Crystal  Space group  System  Theory  Remark  Result
ScGeBiTe4  R3m  2D slab, 1-layer-thick film  HSE03  -  theoretical min. direct gap 1.190 eV
Ga5AlAs2Sb4  Pm  mercury atom occupying an aluminum lattice site (Hg_Al), 1/4 substitution  DFT-PBEsol  doubtful  substitution energy E_sub 1.0 eV